compound; space group; system; method; remark; E_vac − E_VBM (semilocal DFT) [eV]; EA (semi-local DFT) [eV]
(001) Cd2GeS4 surface; I-4, No. 82; -; r2SCAN+rVV10; about 0.8 eV more on a face of like energy; 6.05; 3.78
(100) Cs3LiMgGaAs3 surface; Aem2, No. 39; -; r2SCAN+rVV10; -; 1.43; 0.25
(100) CdGeN2 surface; Pna2_1, No. 33; atoms: as cut; r2SCAN+rVV10; -; 6.14; 4.68
(100) GaTi2VO8 surface; Pmma, No. 51; -; r2SCAN+rVV10; -; 7.63; 5.86
(100) Sr5LaAlHf3Ge2O18 surface; C2, No. 5; against: GaN; r²SCAN; about 1.2 eV less on a face of like energy; 6.73; 1.94
(0001) HgCd3Cl4F4 surface; P-3m1, No. 164; -; r2SCAN+rVV10; the crystal distorts in a learned potential; 7.97; 5.26
(0001) LiInSeS surface; P-3m1, No. 164; -; r2SCAN+rVV10; -; 5.99; 4.66
(100) Li2NiTeO6 surface; Pnn2, No. 34; -; r2SCAN+rVV10; -; 7.73; 6.25
(110) MgGaIO6 surface; P4_2nm, No. 102; atoms: as cut; r2SCAN+rVV10; -; 8.71; 6.86
(001) AgAlF6 surface; C2/m, No. 12; -; r2SCAN+rVV10; -; 10.07; 8.23
(10-2) BaZn(PO4)F surface; P2_1/c, No. 14; -; r²SCAN; -; 6.76; 1.90
(100) LiAl2SbTe2 surface; I-4m2, No. 119; -; r2SCAN+rVV10; -; 5.36; 3.73
(2-1-12) Tm6YP3S6 surface; P-31m, No. 162; against: TiO2; r²SCAN; 4f levels left out; 4.82; 4.04
(110) LiInTe2 surface; I-42d, No. 122; atoms: as cut, against: water; r2SCAN+rVV10; -; 5.23; 3.15
SrCa2ONF; Pnma; (001) surface; r²SCAN; -; 2.85; 0.32
Mg4CdTe5; Cm; (010) surface, against: water; r2SCAN+rVV10; -; 5.97; 3.20